DFT results

formula, system, functional, remark, result
"dried a-SiO2 with strained, exposed Si sites and 1.4 free OH/nm²", "reaction O-H* + B2H6 → O-B2H5* + H2, 1.45 nm² cell, gas at 10 Pa", transition-state theory on HSE06-D3(BJ)//r2SCAN+rVV10, r2SCAN+rVV10 missed its lab check on sticking probabilities; one patch of a glass that a learned potential made; other bonds change too; the slab has a lower form; with estimated vibrations, "log10 of the site-normalized net reaction rate in s⁻¹ at 150 °C, with competing channels neglected -8.0; log10 of the site-normalized net reaction rate in s⁻¹ at 250 °C, with competing channels neglected -6.2; log10 of the site-normalized net reaction rate in s⁻¹ at 350 °C, with competing channels neglected -5.0; log10 of the site-normalized net reaction rate in s⁻¹ at 450 °C, with competing channels neglected -4.1"
a-Si3N4 with 4.3 NH2/nm² and 4.3 NH/nm², "reaction Ru(dmbd)(CO)3 → RuC9H10O3(NH2)* (in which the surface's Si-N bond parts, with what it took from the surface in brackets; Ru(dmbd)(CO)3 = tricarbonyl(2,3-dimethylbutadiene)ruthenium) at a full inhibitor layer of acetylacetone (enol) (bound by Hacac + NH2* → C5H7O2* + NH3; 3.4 per nm²), less one molecule per cell,, 1.16 nm² cell, gas at 10 Pa", transition-state theory on r2SCAN+rVV10, "not checked against measurements; its edge-sharing tetrahedra may be unusually reactive; one patch of a glass that a learned potential made; the product can fall back, so it assumes a further step that takes 1 s; the slab has a lower form; with estimated vibrations", "log10 of the site-normalized net reaction rate in s⁻¹ at 150 °C, with competing channels neglected -22.8; log10 of the site-normalized net reaction rate in s⁻¹ at 250 °C, with competing channels neglected -21.5; log10 of the site-normalized net reaction rate in s⁻¹ at 350 °C, with competing channels neglected -20.7"